r²SCAN predicts that boron phosphide (BP) [F4̄3m] (pure shear stress on the (111) plane in the [112̄] direction) has a strain normal to the shear plane at 42% shear strain of 1.4 %, a strain normal to the shear plane at 45.5% shear strain of 1.6 %, a strain normal to the shear plane at 46.4% shear strain of 1.9 % and a strain normal to the shear plane at 47.2% shear strain of 2.3 %.

r²SCAN gives niobium disilicide (NbSi₂) [P6₂22] (C40-type, sheared along [1̄21̄0] on the (0001) plane, remaining stresses relaxed to zero) a strain normal to the shear plane at 21% shear strain of 2.3 %, a strain normal to the shear plane at 21.4% shear strain of 2.3 %, a strain normal to the shear plane at 21.9% shear strain of 2.4 %, a strain normal to the shear plane at 22.3% shear strain of 2.5 %, a strain normal to the shear plane at 22.8% shear strain of 2.4 % and a strain normal to the shear plane at 24.5% shear strain of 1.6 %.

r²SCAN gives aluminum arsenide (AlAs) [F4̄3m] (sheared along [112̄] on the (111) plane with hydrostatic pressure held at 8 GPa, remaining stresses relaxed, stress and strain referenced to the hydrostatically compressed crystal) a strain normal to the shear plane at 21% shear strain of -0.5 %, a strain normal to the shear plane at 24.5% shear strain of -0.8 %, a strain normal to the shear plane at 28% shear strain of -1.2 %, a strain normal to the shear plane at 31.5% shear strain of -1.5 %, a strain normal to the shear plane at 35% shear strain of -1.9 % and a strain normal to the shear plane at 38.5% shear strain of -2.4 %.

r²SCAN+rVV10 gives BN [P63/mmc] (layered hexagonal structure, in shear on (10-10) along [-12-10], other stresses relaxed) (remark: past the first instability in r2SCAN+rVV10) a strain normal to the shear plane at 3.5% shear strain of 0.1 %, a strain normal to the shear plane at 7% shear strain of 0.3 %, a strain normal to the shear plane at 10.5% shear strain of 0.6 %, a strain normal to the shear plane at 14% shear strain of 1.1 %, a strain normal to the shear plane at 17.5% shear strain of 1.6 % and a strain normal to the shear plane at 21% shear strain of 2.3 %.

r²SCAN gives ruthenium metal (Ru) [Fm3̄m] (pure shear stress on the (110) plane in the [11̄0] direction) (remark: past the first instability in r2SCAN) a strain normal to the shear plane at 14% shear strain of 0.2 %, a strain normal to the shear plane at 17.5% shear strain of 0.3 %, a strain normal to the shear plane at 21% shear strain of 0.3 %, a strain normal to the shear plane at 24.5% shear strain of 0.2 %, a strain normal to the shear plane at 26.4% shear strain of 0.0 % and a strain normal to the shear plane at 28% shear strain of -0.1 %.

r²SCAN gives nickel monoaluminide (NiAl) [Pm3̄m] (pure shear stress on the (110) plane in the [11̄0] direction) a strain normal to the shear plane at 21% shear strain of 2.1 %, a strain normal to the shear plane at 24.5% shear strain of 2.5 %, a strain normal to the shear plane at 28% shear strain of 2.9 %, a strain normal to the shear plane at 31.5% shear strain of 3.4 %, a strain normal to the shear plane at 35% shear strain of 4.0 % and a strain normal to the shear plane at 38.5% shear strain of 4.7 %.

r²SCAN gives ordered Sn-for-In substitution (1 per 8 In sites) in indium(III) phosphide (InP) [F4̄3m] (neutral In₇SnP₈ supercell, space group F4̄3m, (111)[112̄] shear, all other stress components relaxed) a strain normal to the shear plane at 21% shear strain of 0.3 %, a strain normal to the shear plane at 24.5% shear strain of 0.0 %, a strain normal to the shear plane at 28% shear strain of -0.4 %, a strain normal to the shear plane at 31.5% shear strain of -0.8 %, a strain normal to the shear plane at 35% shear strain of -1.3 % and a strain normal to the shear plane at 38.5% shear strain of -1.8 %.

r²SCAN predicts that barium fluoride (BaF₂) [Fm3̄m] (C1 fluorite lattice, fully relaxed shear along [100] on the (001) plane) (remark: past the first instability in r2SCAN) has a strain normal to the shear plane at 31.5% shear strain of 4.1 %, a strain normal to the shear plane at 35% shear strain of 5.3 %, a strain normal to the shear plane at 38.5% shear strain of 6.4 %, a strain normal to the shear plane at 42% shear strain of 7.5 % and a strain normal to the shear plane at 45.5% shear strain of 8.3 %.